Calculated properties

AlN(0001) surface with three F atoms per four surface Al atoms, surface Al atom (bonded to F and 3 N; 1.7 Å below the adsorbate-free surface's top heavy atom; one of 3 alike) beside intact adsorbed SiMe3Cl, at a coverage of 1.00/nm² / r²SCAN ΔSCF on r²SCAN+rVV10 geometries (remark: its lab check passed, but had no case like this; the slab has an unscreened polarization field; the slab's own field lowers the top's lines by roughly 0.55 eV against the substrate's; at best metastable, as a reacted form is lower; a bond of the surface opens) / core-level Al 2p3/2 binding-energy shift (relative to the substrate's own line) -0.31 eV / initial-state part of the Al 2p3/2 shift (relative to the substrate's own line) -0.69 eV
non-crystalline Al$_{2}$O$_{3}$ carrying 7.2 OH per nm² of surface, surface Al atom (bonded to 4 O, and to N of the adsorbate; 1.7 Å below the adsorbate-free surface's top heavy atom) beside intact adsorbed Mo(NtBu)2(NMe2)2, at a coverage of 0.45/nm² / PBEsol ΔSCF on r²SCAN+rVV10 geometries (remark: its lab check passed, but had no case like this; one small patch, and a learned potential made the glass; the surface is metastable, as it has a lower form; at best metastable, as a reacted form is lower; a bond of the surface opens) / core-level Al 2p3/2 binding-energy shift (relative to the substrate's own line) 0.35 eV
pristine cobalt (0001) substrate, Al atom (bonded to 3 Cl, and to Co of the surface) of intact adsorbed AlCl3, at a coverage of 1.19/nm² / r²SCAN ΔSCF on r²SCAN+rVV10 geometries (remark: not checked against measurements; at best metastable, as a reacted form is lower) / core-level Al 2p3/2 binding-energy shift (relative to Al bonded to 3 Cl in gaseous AlCl3, after adding the adsorbate-free surface's work function) -3.81 eV / initial-state part of the Al 2p3/2 shift (relative to Al bonded to 3 Cl in gaseous AlCl3, after adding the adsorbate-free surface's work function) -0.77 eV / final-state (screening) part of the Al 2p3/2 shift (relative to Al bonded to 3 Cl in gaseous AlCl3, after adding the adsorbate-free surface's work function) -3.04 eV
Si(100)-(2×1), with one OH and one H on each dimer, and every OH on the same side of the row, Al atom (bonded to C and 2 Cl, and to O of the surface) of intact adsorbed AlMeCl2, coverage 0.85 per nm² / r²SCAN ΔSCF on r²SCAN+rVV10 geometries (remark: not checked against measurements; the surface is metastable, as it has a lower form) / core-level Al 2p3/2 binding-energy shift (relative to Al bonded to C and 2 Cl in gaseous AlMeCl2) -2.67 eV / initial-state part of the Al 2p3/2 shift (relative to Al bonded to C and 2 Cl in gaseous AlMeCl2) -1.21 eV / final-state (screening) part of the Al 2p3/2 shift (relative to Al bonded to C and 2 Cl in gaseous AlMeCl2) -1.46 eV
alpha-quartz SiO$_{2}$(0001) bearing 9.7 geminal silanol groups per square nanometer, Al atom (in C6H20AlN3; bonded to 3 N, and to O of the surface) of reacted Al(NMe2)3 (turned into C6H20AlN3 (with H2 from the slab, on O)), at a coverage of 0.70/nm² / r²SCAN ΔSCF on r²SCAN+rVV10 geometries (remark: not checked against measurements; other products may be lower) / core-level Al 2p3/2 binding-energy shift (relative to Al bonded to 3 N in gaseous Al(NMe2)3) 1.53 eV / initial-state part of the Al 2p3/2 shift (relative to Al bonded to 3 N in gaseous Al(NMe2)3) 2.06 eV / final-state (screening) part of the Al 2p3/2 shift (relative to Al bonded to 3 N in gaseous Al(NMe2)3) -0.53 eV
gaseous aluminium trifluoride (AlF3), Al atom (bonded to 3 F), isolated molecule / all-electron r²SCAN ΔSCF on r²SCAN+rVV10 geometries (remark: its lab check passed, but lacked some of these elements) / core-level Al 2p3/2 binding-energy shift (relative to Al bonded to 3 Cl in gaseous AlCl3) 0.74 eV